[r2SCAN] Ge dangling bond backed by Si_2Ge, with added F, in the interface region of SiO2 on a strain-relaxed Si0.5Ge0.5(001) substrate, 0.9 Å into the Si0.5Ge0.5 from interface 1 (remark: one site in one model; one charge is only metastable; a lower structure may be missing; the passivant doesn't stay bonded at the defect; the defect moves or rebonds away from this site; the same calculation in HSE06 missed its lab check): transition level above valence band of Si0.5Ge0.5 (0/-1) = 1.21 eV, transition level above valence band of Si0.5Ge0.5 (0/-2) = 1.06 eV, transition level above valence band of Si0.5Ge0.5 (-1/-2) = 0.90 eV